First-principles data

crystal  system  functional  remark  ⁷¹Ga quadrupole coupling constant (C_Q) [MHz]
low-density a-InGaZnO4 (ρ = 5.24 g/cm³)  Ga atom (bonded to 5 O at 1.84 to 2.33 Å), non-defective cell, melt-quench realization 7  r2SCAN with semicore states  such values missed their lab check; a learned potential made the glass  20.1